Relaxed structures from a DFT study of HfCp(NMe2)3 adsorbed on amorphous HfO2 with 6.7 F per nm²

They can include metastable forms and reference structures, such as a clean host or a free molecule. Learned potentials proposed many of the starting structures, and made any amorphous part.

A slab (C11F8H29Hf29N3O55), relaxed in r2SCAN+rVV10 with the first 49 atoms held:
135
Lattice="11.0452 0 0 -0.3012 10.8186 0 0 0 37" pbc="T T F"
H 3.936 6.808 5
O 4.146 7.473 5.655
H 0.503 1.544 6.021
H 2.618 3.776 6.006
O 1.034 0.885 6.479
O 1.971 3.436 6.627
H 6.892 8.544 6.691
O 1.544 9.102 6.869
O 9.528 8.735 7.066
Hf 3.057 7.979 7.209
H 4.377 10.627 7.22
O 2.018 6.307 7.3
O 4.565 9.685 7.311
O 6.901 8.257 7.61
Hf -0.088 9.996 7.559
O 10.165 4.413 7.75
Hf 2.333 1.742 7.914
O 4.261 1.958 7.916
Hf 1.026 4.792 7.981
H 6.879 6.044 7.958
O 9.872 0.572 8.287
O 6.962 5.309 8.578
O 7.571 2.533 8.751
Hf 8.725 8.243 8.782
O 1.72 0.124 8.932
Hf 5.617 9.168 9.042
O 1.548 3.061 9.13
Hf 8.717 4.309 9.109
O 3.958 7.954 9.117
Hf 5.618 2.347 9.356
O 9.403 6.454 9.389
O 10.53 9.066 9.431
O 5.564 0.263 9.567
Hf 8.797 1.012 9.78
O 7.66 9.826 9.836
O 0.983 5.385 9.872
O 5.046 4.194 9.951
O 6.887 7.56 9.973
O 9.74 2.813 10.215
Hf 6.206 5.764 10.69
O 1.466 8.172 10.661
Hf 0.733 10.249 10.7
Hf -0.152 6.857 10.828
Hf 0.517 3.438 10.92
O 7.726 4.499 10.956
O 4.279 2.079 11.061
O 6.846 1.814 11.203
Hf 3.387 7.977 11.179
O 5.192 9.052 11.168
O 9.961 0.174 11.243
O 0.987 1.496 11.334
O 4.184 6.146 11.368
O 10.293 5.046 11.597
O 2.788 10.197 11.587
Hf 5.172 0.311 11.678
Hf 4.034 3.947 11.823
O 9.4 8.11 11.806
Hf 7.377 8.736 11.755
O 2.052 4.106 12.176
O 6.845 6.857 12.389
Hf 7.365 3.168 12.613
O 6.7 10.469 12.577
O 5.769 4.388 12.681
O 0.419 9.878 12.709
O 0.4 6.851 12.925
Hf 10.739 1.068 12.958
O -0.049 3.152 13.215
O 2.96 8.09 13.237
O 8.808 1.796 13.288
O 4.443 0.126 13.597
O 3.789 2.75 13.582
Hf 10.296 5.126 13.577
O 8.306 4.755 13.703
Hf 10.124 8.592 13.743
Hf 2.216 10.106 13.725
O 7.901 8.658 13.916
O 1.515 1.192 13.987
O 6.428 1.879 14.149
Hf 1.905 3.295 14.108
Hf 7.499 6.615 14.229
Hf 7.894 0.269 14.27
O 9.568 10.502 14.293
O 3.289 5.21 14.374
Hf 1.882 6.857 14.398
O 9.495 6.802 14.627
F 5.467 7.141 14.737
O 0.831 5.019 14.844
O 0.929 8.601 14.87
Hf 4.605 1.588 15.006
H 8.451 3.274 15.323
F 2.859 10.81 15.596
Hf 4.62 5.551 15.746
F 6.211 10.596 15.746
H 10.575 1.815 15.76
F 5.114 3.578 15.789
F 6.752 5.5 15.845
F 2.758 2.664 15.88
F 3.162 7.094 16.064
C 8.231 2.867 16.308
N 8.584 1.44 16.383
H 7.166 3.038 16.478
H 7.676 7.677 16.491
H 10.36 0.305 16.634
C 10.031 1.341 16.589
H 6.113 8.526 16.587
H 4.387 9.81 16.864
H 8.792 3.457 17.041
C 7.003 8.258 17.149
N 5.068 1.061 17.344
H 10.339 1.865 17.502
H 9.519 8.341 17.501
F 4.346 5.403 17.641
N 7.716 9.41 17.642
Hf 7.219 0.505 17.74
C 4.379 10.49 17.708
H 3.208 1.875 17.931
H 4.552 3.009 18.017
H 6.723 7.561 17.957
H 3.38 10.464 18.144
C 4.265 1.974 18.187
C 8.954 8.93 18.237
H 5.041 10.053 18.495
H 9.599 9.741 18.557
H 8.869 3.03 18.974
H 8.769 8.269 19.099
H 4.367 1.753 19.252
C 8.31 2.19 19.352
H 6.253 3.002 19.488
H 9.878 0.644 19.583
C 6.933 2.179 19.632
C 8.842 0.925 19.677
C 6.61 0.895 20.144
C 7.793 0.125 20.176
H 5.639 0.564 20.476
H 7.573 9.92 20.507

A slab (C11F8H29Hf29N3O55), relaxed in r2SCAN+rVV10 with the first 49 atoms held:
135
Lattice="11.0452 0 0 -0.3012 10.8186 0 0 0 37" pbc="T T F"
H 3.936 6.808 5
O 4.146 7.473 5.655
H 0.503 1.544 6.021
H 2.618 3.776 6.006
O 1.034 0.885 6.479
O 1.971 3.436 6.627
H 6.892 8.544 6.691
O 1.544 9.102 6.869
O 9.528 8.735 7.066
Hf 3.057 7.979 7.209
H 4.377 10.627 7.22
O 2.018 6.307 7.3
O 4.565 9.685 7.311
O 6.901 8.257 7.61
Hf -0.088 9.996 7.559
O 10.165 4.413 7.75
Hf 2.333 1.742 7.914
O 4.261 1.958 7.916
Hf 1.026 4.792 7.981
H 6.879 6.044 7.958
O 9.872 0.572 8.287
O 6.962 5.309 8.578
O 7.571 2.533 8.751
Hf 8.725 8.243 8.782
O 1.72 0.124 8.932
Hf 5.617 9.168 9.042
O 1.548 3.061 9.13
Hf 8.717 4.309 9.109
O 3.958 7.954 9.117
Hf 5.618 2.347 9.356
O 9.403 6.454 9.389
O 10.53 9.066 9.431
O 5.564 0.263 9.567
Hf 8.797 1.012 9.78
O 7.66 9.826 9.836
O 0.983 5.385 9.872
O 5.046 4.194 9.951
O 6.887 7.56 9.973
O 9.74 2.813 10.215
Hf 6.206 5.764 10.69
O 1.466 8.172 10.661
Hf 0.733 10.249 10.7
Hf -0.152 6.857 10.828
Hf 0.517 3.438 10.92
O 7.726 4.499 10.956
O 4.279 2.079 11.061
O 6.846 1.814 11.203
Hf 3.387 7.977 11.179
O 5.192 9.052 11.168
O 9.961 0.174 11.244
O 0.987 1.495 11.334
O 4.185 6.146 11.368
O 10.293 5.045 11.597
O 2.788 10.197 11.587
Hf 5.172 0.312 11.678
Hf 4.035 3.947 11.824
O 9.401 8.111 11.806
Hf 7.378 8.736 11.754
O 2.053 4.105 12.177
O 6.846 6.857 12.388
Hf 7.366 3.168 12.612
O 6.701 10.469 12.576
O 5.769 4.388 12.681
O 0.419 9.879 12.71
O 0.4 6.851 12.925
Hf 10.741 1.069 12.959
O -0.047 3.152 13.214
O 2.96 8.09 13.237
O 8.809 1.798 13.288
O 4.442 0.126 13.597
O 3.79 2.749 13.582
Hf 10.296 5.125 13.577
O 8.308 4.753 13.706
Hf 10.124 8.593 13.743
Hf 2.216 10.107 13.726
O 7.902 8.659 13.915
O 1.517 1.191 13.988
O 6.427 1.88 14.145
Hf 1.907 3.294 14.11
Hf 7.499 6.615 14.229
Hf 7.895 0.27 14.268
O 9.568 10.503 14.295
O 3.287 5.211 14.373
Hf 1.881 6.858 14.397
O 9.495 6.802 14.626
F 5.468 7.143 14.736
O 0.83 5.018 14.845
O 0.928 8.602 14.871
Hf 4.607 1.588 15.007
H 8.325 3.311 15.348
F 2.865 10.809 15.598
H 10.537 1.931 15.709
Hf 4.619 5.553 15.744
F 6.206 10.601 15.739
F 5.109 3.581 15.785
F 6.751 5.497 15.842
F 2.759 2.66 15.883
F 3.161 7.095 16.063
C 8.167 2.876 16.333
N 8.582 1.464 16.372
C 10.035 1.419 16.543
H 7.102 2.998 16.549
H 7.668 7.664 16.471
H 10.406 0.397 16.561
H 6.11 8.516 16.607
H 4.385 9.822 16.875
H 8.729 3.477 17.055
C 7.019 8.257 17.142
N 5.091 1.068 17.35
H 9.539 8.336 17.385
H 10.345 1.94 17.458
F 4.35 5.407 17.639
N 7.75 9.417 17.586
Hf 7.243 0.505 17.726
C 4.391 10.502 17.718
H 3.249 1.918 17.949
H 4.617 3.023 18.031
H 6.768 7.574 17.971
C 9.018 8.956 18.129
C 4.31 1.994 18.199
H 3.394 10.486 18.162
H 9.682 9.778 18.375
H 5.055 10.059 18.5
H 8.936 2.993 18.987
H 8.885 8.331 19.026
H 4.414 1.768 19.264
C 8.37 2.155 19.357
H 6.322 2.986 19.517
H 9.922 0.587 19.555
C 6.994 2.154 19.645
C 8.89 0.88 19.66
C 6.661 0.867 20.14
C 7.835 0.083 20.153
H 5.687 0.542 20.474
H 7.606 9.872 20.466

A slab (C11F8H29Hf29N3O55), relaxed in r2SCAN+rVV10 with the first 49 atoms held:
135
Lattice="11.0452 0 0 -0.3012 10.8186 0 0 0 37" pbc="T T F"
H 3.936 6.808 5
O 4.146 7.473 5.655
H 0.503 1.544 6.021
H 2.618 3.776 6.006
O 1.034 0.885 6.479
O 1.971 3.436 6.627
H 6.892 8.544 6.691
O 1.544 9.102 6.869
O 9.528 8.735 7.066
Hf 3.057 7.979 7.209
H 4.377 10.627 7.22
O 2.018 6.307 7.3
O 4.565 9.685 7.311
O 6.901 8.257 7.61
Hf -0.088 9.996 7.559
O 10.165 4.413 7.75
Hf 2.333 1.742 7.914
O 4.261 1.958 7.916
Hf 1.026 4.792 7.981
H 6.879 6.044 7.958
O 9.872 0.572 8.287
O 6.962 5.309 8.578
O 7.571 2.533 8.751
Hf 8.725 8.243 8.782
O 1.72 0.124 8.932
Hf 5.617 9.168 9.042
O 1.548 3.061 9.13
Hf 8.717 4.309 9.109
O 3.958 7.954 9.117
Hf 5.618 2.347 9.356
O 9.403 6.454 9.389
O 10.53 9.066 9.431
O 5.564 0.263 9.567
Hf 8.797 1.012 9.78
O 7.66 9.826 9.836
O 0.983 5.385 9.872
O 5.046 4.194 9.951
O 6.887 7.56 9.973
O 9.74 2.813 10.215
Hf 6.206 5.764 10.69
O 1.466 8.172 10.661
Hf 0.733 10.249 10.7
Hf -0.152 6.857 10.828
Hf 0.517 3.438 10.92
O 7.726 4.499 10.956
O 4.279 2.079 11.061
O 6.846 1.814 11.203
Hf 3.387 7.977 11.179
O 5.192 9.052 11.168
O 9.942 0.187 11.257
O 0.979 1.492 11.35
O 4.178 6.145 11.361
O 10.287 5.042 11.6
O 2.753 10.172 11.579
Hf 5.216 0.327 11.663
Hf 4.032 3.958 11.806
O 9.397 8.116 11.824
Hf 7.376 8.73 11.781
O 2.047 4.114 12.187
O 6.856 6.839 12.385
Hf 7.378 3.19 12.602
O 6.697 10.456 12.636
O 5.77 4.411 12.656
O 0.397 9.878 12.724
O 0.403 6.838 12.93
Hf 10.716 1.051 12.976
O -0.044 3.137 13.212
O 2.974 8.079 13.241
O 8.791 1.805 13.349
O 4.382 0.168 13.514
O 3.782 2.757 13.541
Hf 10.298 5.116 13.584
Hf 2.209 10.095 13.719
O 8.316 4.707 13.757
Hf 10.099 8.589 13.77
O 7.874 8.593 13.948
O 1.509 1.167 14.026
O 6.391 1.967 14.013
Hf 1.902 3.288 14.112
Hf 7.487 6.573 14.232
Hf 7.811 0.353 14.348
O 9.494 10.489 14.289
O 3.292 5.168 14.413
Hf 1.898 6.84 14.391
O 9.49 6.778 14.629
O 0.833 4.998 14.849
F 5.462 7.088 14.75
Hf 4.595 1.591 14.91
O 0.94 8.585 14.862
H 9.885 2.603 15.499
F 6.129 0.155 15.641
F 3.009 10.79 15.631
F 5.124 3.523 15.847
Hf 4.62 5.51 15.796
F 2.818 2.593 15.871
F 6.764 5.52 15.912
H 10.697 1.111 16.007
H 7.478 2.937 15.984
F 3.154 7.064 16.07
C 9.952 1.852 16.298
N 8.634 1.218 16.518
H 7.693 8.715 16.499
H 5.928 8.833 16.478
C 7.687 2.308 16.853
H 0.957 9.354 16.967
H 10.577 7.372 17.07
C 6.79 8.645 17.125
H 6.746 1.894 17.219
H 10.309 2.38 17.193
H 6.734 7.612 17.504
H 0.702 0.07 17.606
H 8.084 2.968 17.629
F 4.305 5.384 17.675
N 10.032 9.306 17.723
C 0.359 9.807 17.762
H 9.023 7.461 17.91
C 10.036 7.863 17.889
N 6.84 9.6 18.223
Hf 8.567 10.627 18.215
H 4.749 9.76 18.321
H 0.838 9.585 18.729
H 10.535 7.575 18.827
C 5.604 9.54 18.974
H 9.196 2.825 19.326
H 5.441 8.537 19.393
H 0.268 1.228 19.658
C 9.17 1.825 19.729
H 5.604 10.261 19.79
C 10.294 0.989 19.922
C 8.026 1.144 20.202
H 7.015 1.522 20.187
C 9.546 10.604 20.512
C 8.145 10.699 20.683
H 10.162 9.754 20.765
H 7.509 9.932 21.095

A slab (C11F8H29Hf29N3O55), relaxed in r2SCAN+rVV10 with the first 49 atoms held:
135
Lattice="11.0452 0 0 -0.3012 10.8186 0 0 0 37" pbc="T T F"
H 3.936 6.808 5
O 4.146 7.473 5.655
H 0.503 1.544 6.021
H 2.618 3.776 6.006
O 1.034 0.885 6.479
O 1.971 3.436 6.627
H 6.892 8.544 6.691
O 1.544 9.102 6.869
O 9.528 8.735 7.066
Hf 3.057 7.979 7.209
H 4.377 10.627 7.22
O 2.018 6.307 7.3
O 4.565 9.685 7.311
O 6.901 8.257 7.61
Hf -0.088 9.996 7.559
O 10.165 4.413 7.75
Hf 2.333 1.742 7.914
O 4.261 1.958 7.916
Hf 1.026 4.792 7.981
H 6.879 6.044 7.958
O 9.872 0.572 8.287
O 6.962 5.309 8.578
O 7.571 2.533 8.751
Hf 8.725 8.243 8.782
O 1.72 0.124 8.932
Hf 5.617 9.168 9.042
O 1.548 3.061 9.13
Hf 8.717 4.309 9.109
O 3.958 7.954 9.117
Hf 5.618 2.347 9.356
O 9.403 6.454 9.389
O 10.53 9.066 9.431
O 5.564 0.263 9.567
Hf 8.797 1.012 9.78
O 7.66 9.826 9.836
O 0.983 5.385 9.872
O 5.046 4.194 9.951
O 6.887 7.56 9.973
O 9.74 2.813 10.215
Hf 6.206 5.764 10.69
O 1.466 8.172 10.661
Hf 0.733 10.249 10.7
Hf -0.152 6.857 10.828
Hf 0.517 3.438 10.92
O 7.726 4.499 10.956
O 4.279 2.079 11.061
O 6.846 1.814 11.203
Hf 3.387 7.977 11.179
O 5.192 9.052 11.168
O 9.962 0.174 11.242
O 0.987 1.496 11.335
O 4.184 6.146 11.368
O 10.293 5.046 11.597
O 2.789 10.197 11.587
Hf 5.172 0.311 11.678
Hf 4.034 3.947 11.822
O 9.4 8.11 11.806
Hf 7.377 8.736 11.755
O 2.052 4.106 12.176
O 6.844 6.857 12.389
Hf 7.365 3.168 12.614
O 6.7 10.468 12.577
O 5.768 4.387 12.681
O 0.419 9.879 12.709
O 0.399 6.851 12.925
Hf 10.739 1.068 12.957
O -0.051 3.152 13.216
O 2.96 8.09 13.237
O 8.807 1.795 13.287
O 4.443 0.126 13.597
O 3.788 2.75 13.581
Hf 10.295 5.127 13.577
O 8.305 4.756 13.703
Hf 10.124 8.592 13.743
Hf 2.216 10.106 13.725
O 7.901 8.659 13.917
O 1.514 1.192 13.987
Hf 1.904 3.296 14.107
O 6.429 1.879 14.152
Hf 7.498 6.616 14.23
Hf 7.894 0.268 14.271
O 9.568 10.501 14.291
O 3.289 5.211 14.374
Hf 1.882 6.857 14.398
O 9.494 6.803 14.628
F 5.467 7.141 14.737
O 0.831 5.02 14.844
O 0.929 8.601 14.87
Hf 4.604 1.589 15.006
H 8.55 3.248 15.306
F 2.856 10.81 15.594
Hf 4.62 5.55 15.747
H 10.598 1.744 15.791
F 5.119 3.579 15.789
F 6.753 5.504 15.848
F 6.213 10.596 15.751
F 2.758 2.668 15.878
F 3.162 7.094 16.064
C 8.276 2.862 16.287
N 8.587 1.427 16.389
H 7.21 3.062 16.409
H 7.677 7.69 16.5
C 10.029 1.295 16.616
H 6.111 8.533 16.583
H 10.332 0.252 16.681
H 4.39 9.808 16.867
H 8.823 3.445 17.035
C 6.992 8.261 17.155
N 5.056 1.064 17.341
H 10.336 1.824 17.528
F 4.342 5.4 17.64
H 9.502 8.343 17.567
Hf 7.205 0.509 17.747
N 7.695 9.41 17.674
C 4.369 10.493 17.707
H 3.189 1.867 17.922
H 4.524 3.011 18.007
H 6.702 7.555 17.95
H 3.363 10.465 18.128
C 4.245 1.975 18.18
C 8.915 8.92 18.296
H 5.021 10.064 18.507
H 9.551 9.726 18.649
H 8.844 3.048 18.961
H 8.706 8.246 19.141
H 4.346 1.758 19.246
C 8.284 2.212 19.345
H 6.226 3.023 19.463
H 9.853 0.67 19.601
C 6.906 2.202 19.62
C 8.816 0.951 19.687
C 6.582 0.925 20.145
C 7.766 0.156 20.191
H 5.61 0.596 20.477
H 7.544 9.954 20.533
